Relaxed structures from a DFT study of these cases:
- the reaction Hf(acac)3* + Hacac(g) → Hf(acac)4* + H* (on O) at a top Hf atom (originally bonded to 6 O) on bare monoclinic HfO2(-111)
- a top Hf atom (originally bonded to 6 O) carrying 4 acac (the surface has 4 H on its O atoms) on bare monoclinic HfO2(-111)
- a top Hf atom (originally bonded to 6 O) carrying 3 acac (the surface has 3 H on its O atoms) on bare monoclinic HfO2(-111)
- the etch reaction HfO2(s) + 4 Hacac(g) → Hf(acac)4(g) + 2 H2O(g) of bulk HfO2 (P21/c)
- the reaction Hf* + 4 Hacac(g) → Hf vacancy holding 4 H + Hf(acac)4(g) at a top Hf atom (originally bonded to 6 O) on bare monoclinic HfO2(-111)
- the reaction Hf(acac)4* + 4 H* (on O) → Hf vacancy holding 4 H + Hf(acac)4(g) at a top Hf atom (originally bonded to 6 O) on bare monoclinic HfO2(-111)

They can include metastable forms and reference structures, such as a clean host or a free molecule. Learned potentials proposed many of the starting structures, and made any amorphous part.

A slab (C20H32Hf36O80), relaxed in r2SCAN+rVV10 with the first 36 atoms held:
168
Lattice="11.8704 0 0 -4.9449 11.0328 0 0 0 27.5" pbc="T T F"
O 7.925 3.174 6
O 2.319 6.852 6
O -3.286 10.529 6
O 10.59 0.415 6.448
O 4.985 4.093 6.448
O -0.62 7.771 6.448
O 4.385 0.5 6.553
O -1.22 4.177 6.553
O 5.045 7.855 6.553
O 8.164 0.628 6.949
Hf 9.442 2.306 6.904
O 2.559 4.306 6.949
Hf 3.837 5.984 6.904
O -3.046 7.983 6.949
Hf -1.768 9.662 6.904
O 1.771 1.988 7.136
O 8.036 5.665 7.136
O 2.431 9.343 7.136
Hf 3.791 2.556 7.16
Hf -1.815 6.234 7.16
Hf 4.451 9.911 7.16
Hf 6.25 0.095 7.445
Hf 0.579 0.316 7.425
Hf 0.645 3.773 7.445
Hf 6.844 3.994 7.425
Hf 6.91 7.45 7.445
Hf 1.239 7.671 7.425
O 5.826 2.099 7.943
O 0.221 5.776 7.943
O 6.486 9.454 7.943
O -0.571 2.208 8.154
O 5.695 5.886 8.154
O 0.089 9.564 8.154
O 8.513 3.061 8.492
O 2.908 6.738 8.492
O -2.697 10.416 8.492
O 3.731 2.886 9.136
O -1.868 6.574 9.117
O 4.38 10.251 9.135
O 6.642 0.16 9.507
O 1.034 3.851 9.491
O 7.28 7.524 9.495
O 0.225 0.273 9.709
O 6.505 3.941 9.746
O 0.898 7.623 9.725
Hf 5.511 2.019 10.05
Hf 6.128 9.383 10.045
Hf -0.13 5.693 10.051
Hf -0.282 2.235 10.241
O -1.391 4.097 10.22
O 4.227 0.44 10.256
Hf 5.996 5.909 10.273
O 4.882 7.761 10.26
Hf 0.376 9.593 10.259
Hf 8.533 3.509 10.532
O 4.042 5.346 10.549
Hf 2.922 7.159 10.477
O -1.565 9.058 10.541
Hf -2.692 10.892 10.481
O 9.658 1.667 10.599
Hf -2.844 7.484 10.709
Hf 8.374 0.101 10.791
Hf 2.754 3.774 10.753
O 8.076 5.519 11.047
O 1.753 1.845 11.061
O 2.443 9.154 11.086
O -3.986 9.318 11.239
O 7.23 1.901 11.317
O 1.615 5.591 11.291
O 4.528 2.948 11.619
O -1.1 6.626 11.596
O 5.122 10.193 11.633
O -0.214 2.694 12.257
O 6.058 6.273 12.316
O 0.42 9.975 12.292
O 3.219 7.183 12.631
O -2.365 10.942 12.627
H -1.012 2.996 12.715
O 8.714 3.593 12.657
O -3.217 7.428 12.76
O 2.432 3.673 12.878
O 3.094 11.02 12.914
Hf 2.133 9.037 13.217
Hf 1.403 1.759 13.305
Hf 7.841 5.387 13.269
O 0.181 0.102 13.355
Hf -3.601 9.375 13.411
Hf 2.028 5.635 13.498
O 5.665 1.418 13.592
Hf 7.692 2.026 13.562
Hf 4.513 3.188 13.578
O -0.002 5.145 13.633
Hf -1.166 6.967 13.565
Hf 5.143 10.51 13.646
O 0.92 7.466 13.69
Hf -0.59 10.857 13.749
Hf 5.026 7.129 13.761
O 6.346 8.71 13.751
O 6.512 3.784 13.888
O -1.579 8.965 14.106
O 9.648 1.438 14.227
H -0.202 4.412 14.232
O 4.033 5.246 14.163
O 3.291 1.664 14.331
O 3.889 8.92 14.323
O -2.48 5.786 14.456
O 0.348 2.444 14.828
O 6.517 6.225 14.949
O 1.047 9.994 14.851
H 6.182 5.368 15.25
H 1.578 10.732 15.225
O -3.72 9.85 15.523
O 1.674 5.318 15.585
O 7.222 1.233 15.664
O 8.861 3.294 15.788
Hf 10.673 2.059 15.928
O 5.586 10.818 15.89
H 3.308 7.178 16.424
H -2.627 7.535 16.445
H 4.587 1.145 16.635
C 6.605 1.812 16.617
C -3.952 9.172 16.558
H 3.572 9.24 16.647
C 8.078 3.769 16.681
H 4.126 5.647 16.695
C 2.009 5.53 16.785
H 7.838 5.845 16.757
C 5.55 9.888 16.799
O -0.546 3.919 16.899
C 3.294 6.27 17.033
C 6.912 3.099 17.066
C -2.82 8.371 17.127
H -1.913 8.978 17.131
H 9.453 5.307 17.194
C 6.642 9.119 17.163
C 5.48 1.057 17.269
O 0.392 1.328 17.272
C 8.398 5.083 17.309
H 0.781 11.029 17.344
C 4.213 9.669 17.424
H 3.765 10.628 17.68
O 9.659 1.716 17.854
H 6.309 3.528 17.856
C 0.023 4.433 17.9
C 1.239 5.14 17.887
H 6.507 8.426 17.983
H 2.414 0.139 18.107
H 3.434 6.536 18.079
H -3.031 7.979 18.121
H 5.23 1.459 18.251
H 4.249 9.007 18.287
H 8.086 5.115 18.355
C 0.472 0.937 18.465
C 1.845 0.549 18.94
H 1.595 5.47 18.855
C 9.981 1.3 19.014
H -1.643 3.892 19.144
H 2.362 1.454 19.275
C -0.655 4.328 19.252
C 11.261 0.889 19.367
H 8.039 0.691 19.647
H -0.738 5.317 19.706
H -3.13 10.877 19.771
H -0.063 3.705 19.925
C 8.873 1.286 20.028
H 8.495 2.304 20.152
H 11.44 0.539 20.374
H 9.19 0.896 20.993
